Compound & Symmetry & Theory & Result \\
\hline
magnesium tantalum niobium nitride Mg3TaNb2N6 & C2/m, No. 12 & r2SCAN & mean bond length at the Ta site for 6-fold coordination 2.147 Å; mean bond length at the Nb site for 6-fold coordination 2.176 Å \\
lutetium tantalum niobium oxide Lu2TaNbO8 & P2, No. 3 & r2SCAN & mean bond length at the Ta site for 6-fold coordination 2.019 Å; mean bond length at the Nb site for 6-fold coordination 2.028 Å \\
As2Nb5P4Ta & P1, No. 1 & r2SCAN & mean bond length at the Ta site for 6-fold coordination 2.571 Å \\
barium tantalum niobium oxide BaTaNbO6 & Cm, No. 8 & r2SCAN & mean bond length at the Ta site for 6-fold coordination 2.020 Å; mean bond length at the Nb site for 6-fold coordination 2.027 Å \\